Simulation summary

According to the study of a defect in HSE06 (with r2SCAN's lattice and size correction), the point defect Zr_i in TiZrPb2O6 (space group I4mm, no. 107) has a HSE06 energy separation between the deepest defect level and the nearest band edge of 0.66 eV.